Computed values

LaMg2Zn2Ga2 (space group #166)
functional: r2SCAN meta-GGA
DOS at the Fermi level: 0.22 per eV per atom

YRh4In3 (space group #123)
functional: r2SCAN meta-GGA
DOS at the Fermi level: 0.23 per eV per atom

barium bismuth oxide (BaBiO3) (space group #148)
functional: r2SCAN meta-GGA
DOS at the Fermi level: 0.048 per eV per atom

La2Ag3In (space group #69)
functional: r2SCAN meta-GGA
DOS at the Fermi level: 0.75 per eV per atom

CaMnNiP2 (space group I-4m2)
functional: r2SCAN meta-GGA
DOS at the Fermi level: 0.44 per eV per atom

La3Au4Al7 (space group C2/m)
functional: r2SCAN meta-GGA
DOS at the Fermi level: 0.38 per eV per atom

SrHfZrIr2 (space group #119)
functional: r2SCAN meta-GGA
DOS at the Fermi level: 0.72 per eV per atom

Ba4Os6O18Cl (space group #197)
functional: r2SCAN meta-GGA
DOS at the Fermi level: 0.20 per eV per atom

TiV4Si3 (space group #140)
functional: r2SCAN meta-GGA
DOS at the Fermi level: 0.69 per eV per atom

ordered Hf0.5Zr0.5Nb2 (space group #216)
functional: r2SCAN meta-GGA
DOS at the Fermi level: 1.82 per eV per atom

MgCu2Ga (space group #194)
functional: r2SCAN meta-GGA
DOS at the Fermi level: 0.24 per eV per atom

Ru2O5 (space group #15)
functional: r2SCAN meta-GGA
DOS at the Fermi level: 0.053 per eV per atom

SrLa2Pd4As4 (space group Pmmm)
functional: r2SCAN meta-GGA
DOS at the Fermi level: 0.25 per eV per atom

AgZn2Ga4 (space group #1)
functional: r2SCAN meta-GGA
DOS at the Fermi level: 0.30 per eV per atom

BaRhAg2In4 (space group R-3m)
functional: r2SCAN meta-GGA
DOS at the Fermi level: 0.35 per eV per atom

ScPt7Ge2 (space group #139)
functional: r2SCAN meta-GGA
DOS at the Fermi level: 0.27 per eV per atom